PBEsol on r2SCAN geometries gives copper diffusion via vacancies in orthorhombic IrSi (space group Pnma) (Si-site species + V_Si pair, cell setting b < a < c, chemical-potential range cut off by elemental precipitation or spontaneous vacancies, stability against other compounds not imposed) (remark: the same calculation in r2SCAN missed its lab check; diffusion in real samples may be far faster) an activation energy of diffusion with equilibrium vacancies (Ir-rich) of 2.71 eV and an activation energy of diffusion with equilibrium vacancies (Si-rich) of 4.17 eV. r2SCAN predicts that gold diffusion via vacancies in cubic AlIr (space group Pm3̄m) (replacing aluminum, with an aluminum-site vacancy as its partner) (remark: not checked against measurements; the ideal crystal is unstable in this method; may not be converged with the cell's size) has a solute-vacancy binding energy (positive if they attract) of -0.23 eV. PW6B95-D3(BJ)//ωB97X-D3(BJ) predicts that gas-phase ligand exchange between AlH₂F and BH₃ to form AlH₃ and BH₂F (remark: not checked against measurements) has a reaction enthalpy at 298 K of 34.6 kJ/mol. r2SCAN predicts that a germanium-on-zinc substitution in zinc-blende ZnSe (neutral charge state) has a distance from Ge to Se (the 4 nearest Se) of 2.68 Å and a stretching force constant between Ge and Se (the 4 nearest Se) of 3.5 eV/Å². PBEsol on rescaled r2SCAN geometries gives the Mg_Mo-O_i pair in cubic Mo (space group Im3̄m) (supercell with 108 lattice sites) (remark: not checked against measurements; the interaction reaches far, so further shells and periodic images may matter) a binding energy (of the most stable configuration found, positive if they attract) of 1.186 eV. LC-ωPBE-D3(BJ)/SMD//B3LYP-D4 gives Si-Si bond oxidation by H₂SO₅ in water (silicon cluster model SiH(SiH₃)(OH)-SiH₃) (3 extra explicit H2O, preassociated etchant at 1 mol/L, multistep oxidation) (remark: this method missed its lab check) a Gibbs energy of the reactant complex relative to the separated reactants (25 °C) of 14.3 kJ/mol, a Gibbs energy of the first transition state relative to the separated reactants (Si-O forms and H transfer, 25 °C) of 66.6 kJ/mol, a Gibbs energy of the intermediate relative to the separated reactants (adduct, 25 °C) of 40.2 kJ/mol, a Gibbs energy of the second transition state relative to the separated reactants (2 Si-O bonds form, Si-Si breaks, O-O breaks and H transfer, 25 °C) of 110.3 kJ/mol and a Gibbs energy of the product complex relative to the separated reactants (25 °C) of -513.5 kJ/mol. HSE06 predicts that interstitial Cl in a non-crystalline In-Ga-Zn mixed oxide (In:Ga:Zn = 1:4:1 by moles of metal) (mean over sites, Fermi level at the conduction band minimum, against ½Cl₂) (remark: a learned potential made the glass; not checked against measurements) has a formation energy (charge -1) of -0.92 eV. HSE06 ΔSCF predicts that a Si atom (bonded to 4 N at 1.74 to 1.91 Å; 4.1 Å from the defect's centre; 2.2 Å into the amorphous Si3N4 from the interface at the metal face (0001) of Al0.25Ga0.75N) at a Ga dangling bond (backed by three N) (charge +1; 1.1 Å into the Al0.25Ga0.75N from the interface at the metal face (0001) of Al0.25Ga0.75N) in a stack of Si3N4 on the polar faces of Al0.25Ga0.75N (remark: atoms' shifts narrowly missed their lab check; one small model of the interface; the frozen core made Si's shifts 12% too large in test molecules) has a core-level Si 2p binding-energy shift (relative to the mean line inside the amorphous Si3N4 without the defect) of 0.92 eV. ωB97X-V gives the reactant complex of the gas-phase ligand exchange WH3(O)F + BH3 → WH4(O) + BH2F (singlet) a total Hirshfeld charge on the first reactant's atoms of 0.09 e. r2SCAN molecular dynamics gives the O primary knock-on atom (PKA) in HfO₂ (monoclinic P2_1/c baddeleyite structure with a < b < c and β = 99°, CN = 3 (Hf), 192-atom cell, 0 K, knock-on direction [-0.48 0.21 1], 46° off aiming at a bonded neighbour, line of flight 1.1 Å from the O atom 2.5 Å in front) (remark: the pseudopotentials are a few % off in the closest collision) a greatest kinetic energy of any other atom (after a recoil of 81 eV) of 18.0 eV and a greatest kinetic energy of any other atom (after a recoil of 88.7 eV) of 15.7 eV. r2SCAN gives AlSb (F-43m) with C on 6.25% of the Al sites (1.1×10²¹ cm⁻³) (periodic array of neutral dopants, at the undoped r2SCAN+rVV10 lattice, no spin-orbit coupling) (remark: not checked against measurements) a theoretical mean energy of the minority-spin impurity band in the gap (above the valence band edge) of 0.77 eV, a theoretical bottom of the minority-spin impurity band in the gap (above the valence band edge) of 0.34 eV, a theoretical top of the minority-spin impurity band in the gap (above the valence band edge) of 0.89 eV, a filling of the minority-spin impurity band in the gap of 28 %, a share on C of the minority-spin impurity band in the gap of 16 % and a share on C's neighbors of the minority-spin impurity band in the gap of 48 %. HSE06 predicts that a vacant O site near the interface of the HfO₂/SiO₂ stack on the (001) face of Si (0.4 Å into a-SiO₂ from interface 3, where SiO₂ meets HfO₂ (second interface), neighbours: 2 Hf, 1 Si) (remark: one site in one model) has a net spin moment (charge state +1) of 1 μB, a shortest distance across the vacancy, Hf-Hf (charge state +1) of 3.39 Å and a largest Hirshfeld spin of one atom, on Hf (charge state +1) of 0.36 μB.